Formula	Space group	System	Method	Calculated band gap E<sub>g</sub> [eV]
Y<sub>2</sub>NiAs<sub>2</sub>(11-20) surface	P6<sub>3</sub>/mmc	4.0 Å thin film	HSE03	1.07